Computed values

Calculations on Zn vacancy in Zn3SeS2 [Cc] (site 4a at 0.02 0.24 0.5) with r2SCAN with HSE06 band edges yield a zero phonon line (electron capture at charge -1) of 1.79 eV, a relaxation energy (electron capture at charge -1) of 0.49 eV, a mean phonon energy (electron capture at charge -1) of 20 meV, a lower bound on the Huang Rhys factor (electron capture at charge -1) of 24.2, a classical barrier to nonradiative capture (electron capture at charge -1) of 0.86 eV and an emission peak if radiative (electron capture at charge -1) of 1.30 eV.